{"formula": "ZrNb3CN3", "sg": "P3m1", "xc": "r2SCAN meta-GGA", "unit-cell parameter a [Å]": 3.052, "lattice parameter c [Å]": 11.01}
{"formula": "Pd4Si", "case": "(101) film, about 9 Å thick, with Au for the outermost Pd", "xc": "HSE06 hybrid DFT", "theoretical band gap [eV]": 0.00}